DFT results

ωB97M-V//ωB97X-D3(BJ) gives the reaction FeI<sub>3</sub>(g) + e⁻ → FeI<sub>2</sub>⁺(g) + I(g) + 2e⁻ (remark: not checked against measurements; includes a large, rough spin-orbit shift; a ground state's spin is unsure) a thermochemical threshold energy at 0 K of 10.43 eV.
ωB97M-V//ωB97X-D3(BJ) predicts that electron-impact dissociative attachment of RhCl(OH) gas forming Rh(OH) and Cl⁻ (remark: not checked against measurements) has a thermochemical threshold energy at 0 K of -0.16 eV.
r²SCAN-D4//ωB97X-D3(BJ) gives the gas-phase ion-pair formation e⁻ + WO2(NMe2)2 → WO2(NMe2)⁻ + NMe2⁺ + e⁻ (remark: not checked against measurements; a ground state's spin is unsure; the ion is taken intact, though it has a lower isomer) a thermochemical threshold energy at 0 K of 10.77 eV.
PBE0-D3(BJ)//ωB97X-D3(BJ) predicts that the gas-phase dissociative ionization e⁻ + SiH2FCl → SiHFCl⁺ + H + 2 e⁻ (remark: not checked against measurements) has a thermochemical threshold energy at 0 K of 11.92 eV.
r²SCAN-D4//ωB97X-D3(BJ) gives electron-impact dissociative attachment of WO<sub>2</sub>Cl gas forming WOCl and O⁻ (remark: not checked against measurements) a thermochemical threshold energy at 0 K of 5.84 eV.
CCSD(T)//ωB97X-D3(BJ) gives the reaction TeCl(SH)(g) + e⁻ → TeCl⁺(g) + SH(g) + 2e⁻ (remark: not checked against measurements) a thermochemical threshold energy at 0 K of 11.03 eV.
PBE0-D3(BJ)//ωB97X-D3(BJ) predicts that the dipolar dissociation (DD) channel e⁻ + Zr(NH<sub>2</sub>)<sub>3</sub> → [NH<sub>2</sub>]⁻ + [Zr(NH<sub>2</sub>)<sub>2</sub>]⁺ + e⁻ (gas phase) (remark: not checked against measurements) has a thermochemical threshold energy at 0 K of 9.83 eV.
r²SCAN-D4//ωB97X-D3(BJ) gives the gas-phase dissociative ionization e⁻ + MoOCl(NEt2) → MoO(NEt2) + Cl⁺ + 2 e⁻ (remark: not checked against measurements; a ground state's spin is unsure) a thermochemical threshold energy at 0 K of 17.48 eV.
PBE0-D3(BJ)//ωB97X-D3(BJ) predicts that the gas-phase dissociative ionization e⁻ + MoCpF2 → MoCpF⁺ + F + 2 e⁻ (remark: not checked against measurements; a ground state's spin is unsure) has a thermochemical threshold energy at 0 K of 11.32 eV.
PBE0-D3(BJ)//ωB97X-D3(BJ) predicts that the gas-phase dissociative electron attachment e⁻ + AsH(NMe2) → AsH⁻ + NMe2 (remark: not checked against measurements) has a thermochemical threshold energy at 0 K of 1.29 eV.
PBE0-D3(BJ)//ωB97X-D3(BJ) predicts that the gas-phase dissociative electron attachment e⁻ + IrCl → Ir⁻ + Cl (remark: not checked against measurements; includes a large, rough spin-orbit shift) has a thermochemical threshold energy at 0 K of 2.08 eV.
B2GP-PLYP-D3(BJ)//ωB97X-D3(BJ) gives the reaction SbFBr<sub>2</sub>(g) + e⁻ → SbFBr⁻(g) + Br(g) (remark: not checked against measurements; a ground state's spin is unsure) a thermochemical threshold energy at 0 K of 1.22 eV.
r²SCAN-D4//ωB97X-D3(BJ) predicts that the gas-phase DEA reaction e⁻ + NiCl → Ni⁻ + Cl (remark: not checked against measurements; the double hybrid and the other functionals disagree) has a thermochemical threshold energy at 0 K of 2.82 eV.
r²SCAN-D4//ωB97X-D3(BJ) predicts that the gas-phase dissociative electron attachment e⁻ + CuMe2 → CuMe + CH3⁻ (remark: not checked against measurements; the double hybrid and the other functionals disagree) has a thermochemical threshold energy at 0 K of 1.54 eV.
PBE0-D3(BJ)//ωB97X-D3(BJ) gives the gas-phase dissociative ionization e⁻ + FeI(CO)2 → Fe(CO)2 + I⁺ + 2 e⁻ (remark: not checked against measurements; the double hybrid and the other functionals disagree; includes a large, rough spin-orbit shift) a thermochemical threshold energy at 0 K of 13.45 eV.
CCSD(T)//ωB97X-D3(BJ) gives the gas-phase DEA reaction e⁻ + GaS → Ga⁻ + S (remark: not checked against measurements; an atom's spin-orbit lowering may be too small) a thermochemical threshold energy at 0 K of 3.26 eV.